{"compound": "Rb2US3", "space_group": "C2/m", "method": "r2SCAN+rVV10", "elastic modulus c44 [GPa]": 19.9, "elastic modulus c55 [GPa]": 19.9, "elastic modulus c66 [GPa]": 23.6, "elastic modulus c15 [GPa]": -7.0, "elastic modulus c25 [GPa]": 9.1, "elastic modulus c35 [GPa]": 2.2}
{"compound": "NiTaTi", "space_group": "Fddd", "method": "r²SCAN", "magnetization M [μB per atom]": 0.07}